DFT results

Zr5AlSb3 (P63/mcm) by r2SCAN meta-GGA → vibrational contribution to the free energy at 50 K 31 meV per atom, vibrational contribution to the free energy at 100 K 27 meV per atom, vibrational contribution to the free energy at 200 K 9 meV per atom, vibrational contribution to the free energy at 298 K -21 meV per atom, vibrational contribution to the free energy at 600 K -154 meV per atom, vibrational contribution to the free energy at 1000 K -389 meV per atom
orthorhombic C8H18BrLiN2O4 (Fdd2) by r2SCAN+rVV10 → vibrational contribution to the free energy at 50 K 225 meV per atom, vibrational contribution to the free energy at 100 K 223 meV per atom, vibrational contribution to the free energy at 200 K 217 meV per atom, vibrational contribution to the free energy at 298 K 207 meV per atom, vibrational contribution to the free energy at 600 K 159 meV per atom, vibrational contribution to the free energy at 1000 K 60 meV per atom
tetragonal CaScS2F (P4/nmm) by r2SCAN meta-GGA → vibrational contribution to the free energy at 50 K 42 meV per atom, vibrational contribution to the free energy at 100 K 40 meV per atom, vibrational contribution to the free energy at 200 K 28 meV per atom, vibrational contribution to the free energy at 298 K 5 meV per atom, vibrational contribution to the free energy at 600 K -105 meV per atom, vibrational contribution to the free energy at 1000 K -309 meV per atom
monoclinic V2O4F (Cc) by r2SCAN+U → vibrational contribution to the free energy at 50 K 73 meV per atom, vibrational contribution to the free energy at 100 K 72 meV per atom, vibrational contribution to the free energy at 200 K 62 meV per atom, vibrational contribution to the free energy at 298 K 45 meV per atom, vibrational contribution to the free energy at 600 K -41 meV per atom, vibrational contribution to the free energy at 1000 K -210 meV per atom
orthorhombic cesium cobalt oxide (Cs2CoO3) (Cmce) by r2SCAN+U → vibrational contribution to the free energy at 50 K 44 meV per atom, vibrational contribution to the free energy at 100 K 39 meV per atom, vibrational contribution to the free energy at 200 K 19 meV per atom, vibrational contribution to the free energy at 298 K -11 meV per atom, vibrational contribution to the free energy at 600 K -142 meV per atom, vibrational contribution to the free energy at 1000 K -373 meV per atom
CrSnSbO6 (P42nm) by r2SCAN+U → vibrational contribution to the free energy at 50 K 76 meV per atom, vibrational contribution to the free energy at 100 K 75 meV per atom, vibrational contribution to the free energy at 200 K 69 meV per atom, vibrational contribution to the free energy at 298 K 56 meV per atom, vibrational contribution to the free energy at 600 K -17 meV per atom, vibrational contribution to the free energy at 1000 K -169 meV per atom
orthorhombic yttrium boride (YB) (Cmcm) by r2SCAN+rVV10 → vibrational contribution to the free energy at 50 K 62 meV per atom, vibrational contribution to the free energy at 100 K 60 meV per atom, vibrational contribution to the free energy at 200 K 48 meV per atom, vibrational contribution to the free energy at 298 K 29 meV per atom, vibrational contribution to the free energy at 600 K -68 meV per atom, vibrational contribution to the free energy at 1000 K -252 meV per atom
tetragonal calcium copper fluoride (CaCuF4) (I4/mcm) by r2SCAN meta-GGA → vibrational contribution to the free energy at 50 K 50 meV per atom, vibrational contribution to the free energy at 100 K 48 meV per atom, vibrational contribution to the free energy at 200 K 36 meV per atom, vibrational contribution to the free energy at 298 K 16 meV per atom, vibrational contribution to the free energy at 600 K -86 meV per atom, vibrational contribution to the free energy at 1000 K -279 meV per atom
m-TaS3 by r2SCAN+rVV10 → vibrational contribution to the free energy at 50 K 46 meV per atom, vibrational contribution to the free energy at 100 K 44 meV per atom, vibrational contribution to the free energy at 200 K 31 meV per atom, vibrational contribution to the free energy at 298 K 9 meV per atom, vibrational contribution to the free energy at 600 K -99 meV per atom, vibrational contribution to the free energy at 1000 K -300 meV per atom
orthorhombic barium hafnium fluoride (Ba3HfF10) (Cmcm) by r2SCAN meta-GGA → vibrational contribution to the free energy at 50 K 42 meV per atom, vibrational contribution to the free energy at 100 K 39 meV per atom, vibrational contribution to the free energy at 200 K 23 meV per atom, vibrational contribution to the free energy at 298 K -2 meV per atom, vibrational contribution to the free energy at 600 K -121 meV per atom, vibrational contribution to the free energy at 1000 K -336 meV per atom
orthorhombic Bi(SeO3)Cl (P212121) by r2SCAN meta-GGA → vibrational contribution to the free energy at 50 K 52 meV per atom, vibrational contribution to the free energy at 100 K 48 meV per atom, vibrational contribution to the free energy at 200 K 32 meV per atom, vibrational contribution to the free energy at 298 K 6 meV per atom, vibrational contribution to the free energy at 600 K -110 meV per atom, vibrational contribution to the free energy at 1000 K -320 meV per atom
rhombohedral Fe(H2PO2)3 (R-3) by r2SCAN+rVV10 → vibrational contribution to the free energy at 50 K 152 meV per atom, vibrational contribution to the free energy at 100 K 151 meV per atom, vibrational contribution to the free energy at 200 K 144 meV per atom, vibrational contribution to the free energy at 298 K 132 meV per atom, vibrational contribution to the free energy at 600 K 72 meV per atom, vibrational contribution to the free energy at 1000 K -50 meV per atom
tetragonal Ag3SbS4 (I-42m) by r2SCAN meta-GGA → vibrational contribution to the free energy at 50 K 27 meV per atom, vibrational contribution to the free energy at 100 K 20 meV per atom, vibrational contribution to the free energy at 200 K -7 meV per atom, vibrational contribution to the free energy at 298 K -44 meV per atom, vibrational contribution to the free energy at 600 K -202 meV per atom, vibrational contribution to the free energy at 1000 K -469 meV per atom
monoclinic NaGaSi2O6 (C2/c) by r2SCAN meta-GGA → vibrational contribution to the free energy at 50 K 89 meV per atom, vibrational contribution to the free energy at 100 K 88 meV per atom, vibrational contribution to the free energy at 200 K 82 meV per atom, vibrational contribution to the free energy at 298 K 69 meV per atom, vibrational contribution to the free energy at 600 K 0.0 meV per atom, vibrational contribution to the free energy at 1000 K -144 meV per atom
monoclinic MnAsO4 (P21/c) by r2SCAN+U → vibrational contribution to the free energy at 50 K 77 meV per atom, vibrational contribution to the free energy at 100 K 76 meV per atom, vibrational contribution to the free energy at 200 K 68 meV per atom, vibrational contribution to the free energy at 298 K 53 meV per atom, vibrational contribution to the free energy at 600 K -27 meV per atom, vibrational contribution to the free energy at 1000 K -186 meV per atom
C36 HfZn2 (P63/mmc) by r2SCAN meta-GGA → vibrational contribution to the free energy at 50 K 26 meV per atom, vibrational contribution to the free energy at 100 K 21 meV per atom, vibrational contribution to the free energy at 200 K 0.0 meV per atom, vibrational contribution to the free energy at 298 K -33 meV per atom, vibrational contribution to the free energy at 600 K -177 meV per atom, vibrational contribution to the free energy at 1000 K -428 meV per atom
NaBa3TaS6 (R-3c) by r2SCAN+rVV10 → vibrational contribution to the free energy at 50 K 30 meV per atom, vibrational contribution to the free energy at 100 K 26 meV per atom, vibrational contribution to the free energy at 200 K 6 meV per atom, vibrational contribution to the free energy at 298 K -25 meV per atom, vibrational contribution to the free energy at 600 K -163 meV per atom, vibrational contribution to the free energy at 1000 K -405 meV per atom
orthorhombic Ba3SiS5 (Pnma) by r2SCAN+rVV10 → vibrational contribution to the free energy at 50 K 35 meV per atom, vibrational contribution to the free energy at 100 K 31 meV per atom, vibrational contribution to the free energy at 200 K 11 meV per atom, vibrational contribution to the free energy at 298 K -20 meV per atom, vibrational contribution to the free energy at 600 K -155 meV per atom, vibrational contribution to the free energy at 1000 K -393 meV per atom
monoclinic Ba4GeI4 (C2/m) by r2SCAN+rVV10 → vibrational contribution to the free energy at 50 K 11 meV per atom, vibrational contribution to the free energy at 100 K 1 meV per atom, vibrational contribution to the free energy at 200 K -36 meV per atom, vibrational contribution to the free energy at 298 K -86 meV per atom, vibrational contribution to the free energy at 600 K -281 meV per atom, vibrational contribution to the free energy at 1000 K -601 meV per atom
akimotoite (MgSiO3) by r2SCAN meta-GGA → vibrational contribution to the free energy at 50 K 94 meV per atom, vibrational contribution to the free energy at 100 K 94 meV per atom, vibrational contribution to the free energy at 200 K 90 meV per atom, vibrational contribution to the free energy at 298 K 82 meV per atom, vibrational contribution to the free energy at 600 K 26 meV per atom, vibrational contribution to the free energy at 1000 K -99 meV per atom
tetragonal WSi2 (I4/mmm) by r2SCAN meta-GGA → vibrational contribution to the free energy at 50 K 52 meV per atom, vibrational contribution to the free energy at 100 K 51 meV per atom, vibrational contribution to the free energy at 200 K 42 meV per atom, vibrational contribution to the free energy at 298 K 24 meV per atom, vibrational contribution to the free energy at 600 K -70 meV per atom, vibrational contribution to the free energy at 1000 K -252 meV per atom
Gd3InO6 (R-3) by r2SCAN meta-GGA → vibrational contribution to the free energy at 50 K 54 meV per atom, vibrational contribution to the free energy at 100 K 52 meV per atom, vibrational contribution to the free energy at 200 K 41 meV per atom, vibrational contribution to the free energy at 298 K 22 meV per atom, vibrational contribution to the free energy at 600 K -77 meV per atom, vibrational contribution to the free energy at 1000 K -265 meV per atom
alpha-Na2PtO3 (C2/c) by r2SCAN meta-GGA → vibrational contribution to the free energy at 50 K 63 meV per atom, vibrational contribution to the free energy at 100 K 62 meV per atom, vibrational contribution to the free energy at 200 K 53 meV per atom, vibrational contribution to the free energy at 298 K 37 meV per atom, vibrational contribution to the free energy at 600 K -48 meV per atom, vibrational contribution to the free energy at 1000 K -218 meV per atom
orthorhombic strontium aluminum ruthenium oxide (Sr4AlRuO8) (Cmmm) by r2SCAN meta-GGA → vibrational contribution to the free energy at 50 K 59 meV per atom, vibrational contribution to the free energy at 100 K 57 meV per atom, vibrational contribution to the free energy at 200 K 47 meV per atom, vibrational contribution to the free energy at 298 K 29 meV per atom, vibrational contribution to the free energy at 600 K -64 meV per atom, vibrational contribution to the free energy at 1000 K -244 meV per atom
double perovskite NaLa2OsO6 by r2SCAN meta-GGA → vibrational contribution to the free energy at 50 K 57 meV per atom, vibrational contribution to the free energy at 100 K 55 meV per atom, vibrational contribution to the free energy at 200 K 44 meV per atom, vibrational contribution to the free energy at 298 K 24 meV per atom, vibrational contribution to the free energy at 600 K -73 meV per atom, vibrational contribution to the free energy at 1000 K -259 meV per atom
trigonal lutetium copper sulfide (LuCuS2) (P3m1) by r2SCAN meta-GGA → vibrational contribution to the free energy at 50 K 34 meV per atom, vibrational contribution to the free energy at 100 K 30 meV per atom, vibrational contribution to the free energy at 200 K 11 meV per atom, vibrational contribution to the free energy at 298 K -18 meV per atom, vibrational contribution to the free energy at 600 K -150 meV per atom, vibrational contribution to the free energy at 1000 K -384 meV per atom
trigonal TiSnGeO6 (P-31c) by r2SCAN meta-GGA → vibrational contribution to the free energy at 50 K 76 meV per atom, vibrational contribution to the free energy at 100 K 75 meV per atom, vibrational contribution to the free energy at 200 K 69 meV per atom, vibrational contribution to the free energy at 298 K 57 meV per atom, vibrational contribution to the free energy at 600 K -16 meV per atom, vibrational contribution to the free energy at 1000 K -166 meV per atom
hexagonal barium strontium arsenide (BaSrAs2) (P-62m) by r2SCAN+rVV10 → vibrational contribution to the free energy at 50 K 20 meV per atom, vibrational contribution to the free energy at 100 K 14 meV per atom, vibrational contribution to the free energy at 200 K -12 meV per atom, vibrational contribution to the free energy at 298 K -51 meV per atom, vibrational contribution to the free energy at 600 K -212 meV per atom, vibrational contribution to the free energy at 1000 K -486 meV per atom
BiPtSbO6 (P-31c) by r2SCAN meta-GGA → vibrational contribution to the free energy at 50 K 66 meV per atom, vibrational contribution to the free energy at 100 K 64 meV per atom, vibrational contribution to the free energy at 200 K 54 meV per atom, vibrational contribution to the free energy at 298 K 36 meV per atom, vibrational contribution to the free energy at 600 K -53 meV per atom, vibrational contribution to the free energy at 1000 K -227 meV per atom
pyrite-type PdSe2 by r2SCAN meta-GGA → vibrational contribution to the free energy at 50 K 24 meV per atom, vibrational contribution to the free energy at 100 K 18 meV per atom, vibrational contribution to the free energy at 200 K -5 meV per atom, vibrational contribution to the free energy at 298 K -40 meV per atom, vibrational contribution to the free energy at 600 K -192 meV per atom, vibrational contribution to the free energy at 1000 K -453 meV per atom
orthorhombic erbium copper silicide (Er3Cu4Si4) (Immm) by r2SCAN meta-GGA → vibrational contribution to the free energy at 50 K 35 meV per atom, vibrational contribution to the free energy at 100 K 32 meV per atom, vibrational contribution to the free energy at 200 K 15 meV per atom, vibrational contribution to the free energy at 298 K -13 meV per atom, vibrational contribution to the free energy at 600 K -139 meV per atom, vibrational contribution to the free energy at 1000 K -366 meV per atom
10H-ZnS (P63mc) by r2SCAN meta-GGA → vibrational contribution to the free energy at 50 K 39 meV per atom, vibrational contribution to the free energy at 100 K 36 meV per atom, vibrational contribution to the free energy at 200 K 21 meV per atom, vibrational contribution to the free energy at 298 K -5 meV per atom, vibrational contribution to the free energy at 600 K -125 meV per atom, vibrational contribution to the free energy at 1000 K -342 meV per atom